With r²SCAN, we obtain for SrRu2Ge2(100) surface (No. 139) (4.3-Å-thick slab) a γ_surf of 1.69 J m⁻².

Calculations on arsenic replacing indium in delafossite CuInO2 (substitution level 1/7) with GGA-PBEsol yield a theoretical width of the largest electronic gap close to E_F of 1.207 eV and a theoretical energy gap between occupied and unoccupied states of 1.207 eV.

With MACE-MPA-0 (machine-learned potential), we obtain for Fe5Ga (No. 12) a volume per atom of 12.2 A^3/atom.

Calculations on neutral antisite indium on the copper sublattice in YCuIn5 (No. 123) (supercell size: 28 atoms, reference: pure elements) with PET-MAD-S 1.6 (machine-learned potential) yield a defect formation enthalpy ΔH_f of 1.13 eV.

With vdW-DF2, we obtain for a sheet of ZrSe5 (Cmcm) (2 layers) an E_vac − E_F of 5.61 eV.

Calculations on Ca4PdPt3In2 (No. 1) with HSE yield a volume per atom of 23.0 A^3/atom.

Calculations on HfCuZn (P-6m2) with r²SCAN+SOC yield a DOS near E_F (about ±0.4 eV) of 0.696 states/eV per atom.

Calculations on MgYCu (No. 189) with HSE yield a C33 of 70.09 GPa, a C44 of 31.03 GPa, a ν (Hill average) of 0.348, a polycrystalline longitudinal elastic wave velocity v_l of 4.344 km/s, a shear sound speed (polycrystalline) of 2.098 km/s and a Debye temperature from elastic constants of 251.6 K.

Calculations on Sc5RuAl4(110) surface (No. 123) (4.7-Å-thick slab) with SevenNet-0 (machine-learned potential) yield a γ_surf of 1.28 J m⁻².

Calculations on SrPdP (No. 38) with r²SCAN yield a bulk modulus B of 81 GPa.

With r²SCAN, we obtain for zinc replacing gallium in La5Ru2Ga (No. 69) (substitution level 1/4) (remark: doubtful: the cells may differ in a second way, such as a distortion that only some of them made, so their differences needn't come from the stated change) an energy of substitution of 0.74 eV.

With r²SCAN+D3(BJ), we obtain for a sheet of InAlS3 (No. 12) (1 monolayer) a cleavage energy of 0.28 J m⁻².

Calculations on LuFe2 (No. 194) with GGA-PBEsol yield a lattice parameter along the a axis of 4.951 angstrom and a unit-cell parameter c of 8.085 angstrom.

Calculations on a neutral selenium vacancy defect in Ba2Ag2SeTeF2 (No. 99) (supercell size: 32 atoms) with r²SCANh yield a theoretical width of the largest electronic gap close to E_F of 1.989 eV and a theoretical energy gap between occupied and unoccupied states of 1.989 eV.

Calculations on a sheet of Janus SnSSe (P3m1) (5 layers) with HSE06@PBE (remark: doubtful) yield an IP of 6.87 eV.

Calculations on Bi3TaO7 (No. 20) with DD-r²SCANH yield a theoretical width of the largest electronic gap close to E_F of 3.794 eV and a theoretical energy gap between occupied and unoccupied states of 3.794 eV.